Simulation summary

Nb on Al's site in Al4Sb3As in P-43m (an ordered alloy) was studied in DD-RSH-CAM, where its upper limit of the stable charge-state range equals 1 e.
Within DD-RSH-CAM, Mn on B's site in cubic BAs in F-43m (remark: this method missed its lab check) is found to have an upper limit of the stable charge-state range of 1 e and a lowest value of q among the stable charge states of -1 e.
The H interstitial (H_i) in tetragonal InAlP2 in No. 115 was studied in HSE (remark: a lower state may be missing), where its upper limit of the stable charge-state range equals 1 e and its lowest value of q among the stable charge states equals -1 e.
Within r2SCAN with HSE06 band edges, Fe on Sc's site in cubic Sc2O3 in Ia-3 (on the 8a site with 6 O neighbours at a mean 2.12 Å) (remark: this method missed its lab check) is found to have an upper limit of the stable charge-state range of 2 e.
Within r2SCAN with HSE06 band edges, interstitial C in InAl3As4 in P-43m (an ordered alloy) (remark: a lower state may be missing) is found to have an upper limit of the stable charge-state range of 1 e.
Substitutional Bi on the Ga site (BiGa) in cubic Ga7AlAs8 in No. 216 (ordered-alloy cell, site 4a, As coordination number 4, mean interatomic distance to these As atoms 2.46 Å) was studied in DD-RSH-CAM, where its upper limit of the stable charge-state range equals 2 e and its lowest value of q among the stable charge states equals 0.00 e.
The Pd interstitial (Pd_i) in zinc blende ZnS in No. 216 was studied in r2SCAN with HSE06 band edges (remark: a lower state may be missing; a further charge may be stable; a charge may not be stable), where its upper limit of the stable charge-state range equals 2 e.
Interstitial K in ferroelectric LiNbO3 in R3c was studied in r2SCAN with HSE06 band edges (remark: a lower state may be missing; the guest may have taken a host atom's site; a further charge may be stable), where its upper limit of the stable charge-state range equals 1 e.
The Pt interstitial (Pt_i) in cubic perovskite strontium titanium oxide was studied in DD-RSH-CAM (remark: a lower state may be missing; a further charge may be stable; this method missed its lab check), where its upper limit of the stable charge-state range equals 4 e and its lowest value of q among the stable charge states equals 0.00 e.